{"compound": "decomposition of surface-bound MoCl₄ to surface-bound MoCl₃ and Cl on Mo(321) already carrying 7.2 Cl adatoms per nm²", "system": "periodic surface cell of 1.11 square nanometres", "method": "optB88-vdW//rev-vdW-DF2", "remark": "the same calculation in rev-vdW-DF2 missed its lab check on clean surfaces' barriers; the layer rearranges into a higher form than its reference, and a lower one may exist; an adsorbed state may be short-lived; it may split as it lands; the saddle has no imaginary mode on a rigid slab; the saddle is mainly another motion than the bond's breaking", "energy barrier for the surface reaction from the adsorbed initial state [eV]": 0.00}